First-principles data

Formula  Case  Method  Remark  E − E_polar [meV per 8-atom cell]
1L NbOFCl (NbOI2 prototype) with alternating Cl and F bridges and Cl-bridged metal dimers  in a form with the cell's two metals shifted opposite ways, on the polar form's lattice  GGA-PBEsol  not checked against measurements  -4.33